First-principles data

At the vdW-DF-cx level, h-BN (#194) (-1.2% biaxial strain in the (0001) plane) (remark: doubtful) shows a direction-averaged hole mass m_h (harmonic mean) of 0.882 m_e.

At the DFT (LDA) level, monoclinic GeSi2O6 (#5) (+2.4% uniaxial strain along [100]) (remark: doubtful) shows a direction-averaged hole mass m_h (harmonic mean) of 2.872 m_e.

At the DFT-PBEsol level, rhombohedral Mg2Cd3O5 (#160) shows a direction-averaged hole mass m_h (harmonic mean) of 0.452 m_e.

According to PBE+D3, orthorhombic Ag5PS4Cl2 (#38) (+1% uniaxial strain along [001]) (remark: doubtful) has a direction-averaged hole mass m_h (harmonic mean) of 1.495 m_e.

According to DFT-PBE, YGaN2 (P3m1) (remark: doubtful) has a direction-averaged hole mass m_h (harmonic mean) of 1.661 m_e.

According to rev-vdW-DF2, orthorhombic SnS (#62) (-0.5% uniaxial strain along [001]) has a direction-averaged hole mass m_h (harmonic mean) of 0.277 m_e, a strain energy of 0.058 meV atom⁻¹ and a uniaxial stress (tension positive) of -0.106 GPa. When unstrained SnS (orthorhombic, Pnma) is measured, the hole mass is 0.95 m_e (density-of-states).

According to RPBE+D3, CsPbClI2 (Pmmm) has a direction-averaged hole mass m_h (harmonic mean) of 0.431 m_e.

At the DFT-PBEsol level, SnSiO4 (C2) (-1.5% uniaxial strain along [010]) (remark: doubtful) shows a direction-averaged hole mass m_h (harmonic mean) of 6.223 m_e.

According to DFT-r2SCAN, CdGeO3 (R-3c) (-2% biaxial strain in the (0001) plane) has a direction-averaged hole mass m_h (harmonic mean) of 1.797 m_e, a strain energy of 13.74 meV atom⁻¹ and a mean biaxial stress (tension positive) of -10.60 GPa.

At the r2SCAN+rVV10 level, Li2Nb4O11 (C2/m) (remark: doubtful) shows a direction-averaged hole mass m_h (harmonic mean) of 2.354 m_e.

According to r2SCAN+rVV10, monoclinic Hg2WO4 (#15) has a direction-averaged hole mass m_h (harmonic mean) of 0.594 m_e.

According to MS2, monoclinic TiSiN2O (#9) (remark: doubtful) has a direction-averaged hole mass m_h (harmonic mean) of 2.368 m_e.

According to DFT-PBEsol, rhombohedral ScInN2 (#166) (remark: doubtful) has a direction-averaged hole mass m_h (harmonic mean) of 0.410 m_e.

According to PBE+U, rhombohedral PbLa2TiO6 (#148) (remark: doubtful) has a direction-averaged hole mass m_h (harmonic mean) of 0.923 m_e.

According to DFT (LDA), tetragonal SrCaZrTiO6 (#112) (+1% uniaxial strain along [001]) has a direction-averaged hole mass m_h (harmonic mean) of 1.056 m_e, a strain energy of 1.187 meV atom⁻¹ and a uniaxial stress (tension positive) of 3.186 GPa.

According to DFT-PBEsol, orthorhombic Ba3SrZr2O8 (#38) (+3% uniaxial strain along [001], other dimensions held) (remark: doubtful) has a direction-averaged hole mass m_h (harmonic mean) of 1.846 m_e.

According to DFT-r2SCAN, tetragonal CsLiTeO4 (#82) has a direction-averaged hole mass m_h (harmonic mean) of 2.696 m_e.

According to PBE+D3(BJ), rhombohedral NaSbTe2 (#166) (+3.6% uniaxial strain along [0001]) has a direction-averaged hole mass m_h (harmonic mean) of 0.624 m_e, a strain energy of 3.917 meV atom⁻¹ and a uniaxial stress (tension positive) of 1.159 GPa.

According to SCAN, an isolated sheet of GeBi2SeTe3 has a direction-averaged hole mass m_h (harmonic mean) of 0.929 m_e.

At the DFT-PBEsol level, rhombohedral Mg2PCl (#160) (remark: doubtful: the gap is so narrow that the bands may be inverted) shows a direction-averaged hole mass m_h (harmonic mean) of 0.308 m_e.

According to DFT-r2SCAN, tetragonal Sr2AlTaO6 (#123) (remark: doubtful) has a direction-averaged hole mass m_h (harmonic mean) of 1.378 m_e.

At the PW91 level, PbFe2ZrO6 (R3) shows a direction-averaged hole mass m_h (harmonic mean) of 1.637 m_e and a maximum site-projected spin moment of 3.765 Bohr magnetons.

At the DFT-r2SCAN level, trigonal Hg2SnF6 (#162) shows a direction-averaged hole mass m_h (harmonic mean) of 0.862 m_e, a Voigt–Reuss–Hill shear modulus of 11.78 GPa, a polycrystalline Young's modulus (Hill) of 32.85 GPa, an elastic constant C11 of 102.4 GPa and an elastic constant C12 of 74.82 GPa.

At the PBEsol+D3 level, tetragonal Ca2ZnO2Cl2 (#139) (at 10 GPa) shows a direction-averaged hole mass m_h (harmonic mean) of 0.675 m_e.